Computed values

With r2SCAN+rVV10, we obtain for rhombohedral Au1 Fr1 H2 (R$\bar{3}$m) a conduction-band effective mass of 0.38 m_e. With r2SCAN, we obtain for monoclinic Ga1 Rh4 Y4 (C2/m) a second-order elastic constant C$_{46}$ of 0.0 GPa.